Computed values

- a-Al<sub>2</sub>O<sub>3</sub> (7.2 OH/nm²), F atom (bonded to Ta; one of 4 alike) of intact adsorbed TaF5, adsorption density 0.90 nm⁻²: r2SCAN ΔSCF on r2SCAN+rVV10 geometries (remark: its lab check passed, but had no case like this; one small patch, and a learned potential made the glass; the surface is metastable, as it has a lower form; a bond of the surface opens) fluorine 1s ionisation energy referred to the adsorbate-free surface's vacuum level after calibration against a single measured line 689.54 eV
- β-Si<sub>3</sub>N<sub>4</sub>(0001) termination carrying 6.0 NH<sub>2</sub> + 6.0 NH per nm², F atom (bonded to Hf; one of 2 alike) of intact adsorbed HfF4, adsorption density 0.67 nm⁻²: HSE06 ΔSCF on r2SCAN+rVV10 geometries (remark: its lab check passed, but had no case like this) fluorine 1s ionisation energy referred to the adsorbate-free surface's vacuum level after calibration against a single measured line 689.59 eV
- a-HfO<sub>2</sub> (6.7 OH/nm²), F atom (bonded to Hf of the surface) of reacted XeF2 (split into Xe (with no bond to the surface) and 2 × F (on Hf)), adsorption density 0.84 nm⁻²: PBEsol ΔSCF on r2SCAN+rVV10 geometries (remark: its lab check passed, but had no case like this; one small patch, and a learned potential made the glass; other products may be lower) fluorine 1s ionisation energy referred to the adsorbate-free surface's vacuum level after calibration against a single measured line 687.80 eV
- clean Si(100)-p(2×2) surface with asymmetric dimers, F atom (bonded to Si of the surface; one of 2 alike) of reacted XeF2 (split into Xe (with no bond to the surface) and 2 × F (on Si)), adsorption density 0.85 nm⁻²: HSE06 ΔSCF on r2SCAN+rVV10 geometries (remark: its lab check passed, but had no case like this; other products may be lower) fluorine 1s ionisation energy referred to the adsorbate-free surface's vacuum level after calibration against a single measured line 690.32 eV
- amorphous SiO2 with 4.1 OH per nm², F atom (in a molecule with no bond to the surface; bonded to C; F-C 1.36 Å; one of 2 alike) of intact adsorbed hexafluorobutadiene, coverage 0.69 per nm²: r2SCAN ΔSCF on r2SCAN+rVV10 geometries (remark: its lab check passed, but had no case like this; one small patch, and a learned potential made the glass; the surface is metastable, as it has a lower form) fluorine 1s ionisation energy referred to the adsorbate-free surface's vacuum level after calibration against a single measured line 693.05 eV
- Ru(0001) with 1 ML of H in fcc sites, F atom (in HF, which has no bond to the surface; bonded to H) of reacted XeF2 (split into Xe (with no bond to the surface), F (on Ru) and HF (with H from the slab, with no bond to the surface)), adsorption density 0.99 nm⁻²: PBEsol ΔSCF on r2SCAN+rVV10 geometries (remark: its lab check passed, but had no case like this; other products may be lower) Fermi-referenced F 1s XPS binding energy calibrated to a single measured peak 685.61 eV
- bare, unpassivated (110) RuAl, F atom (bonded to Al of the surface; one of 2 alike) of reacted ClF3 (split into Cl (on Al and Ru), F (on Al and Ru) and 2 × F (on Al)), adsorption density 1.00 nm⁻²: r2SCAN ΔSCF on r2SCAN+rVV10 geometries (remark: its lab check passed, but had no case like this; other products may be lower) Fermi-referenced F 1s XPS binding energy calibrated to a single measured peak 684.12 eV
- a-InGaZnO<sub>4</sub> (6.9 OH/nm²), F atom (bonded to W, and to In of the surface; one of 2 alike) of intact adsorbed WF6, adsorption density 0.86 nm⁻²: HSE06 ΔSCF on r2SCAN+rVV10 geometries (remark: its lab check passed, but had no case like this; one small patch, and a learned potential made the glass; the surface is metastable, as it has a lower form; a bond of the surface opens) fluorine 1s ionisation energy referred to the adsorbate-free surface's vacuum level after calibration against a single measured line 689.83 eV